First-principles data

RuTcLa in Imma, No. 74 | r²SCAN | net spin moment 0.00 Bohr magnetons per atom
CaBaF8 in P2/m, No. 10 | HSE06 | theoretical VBM–CBM gap 3.41 eV
TeCl4 (tellurium tetrachloride) in I41/amd, No. 141 | r²SCAN+rVV10 | net spin moment 0.00 Bohr magnetons per atom
LaKSiSe4 in P21, No. 4 | r²SCAN+rVV10 | formation energy from the elements -1.50 eV per atom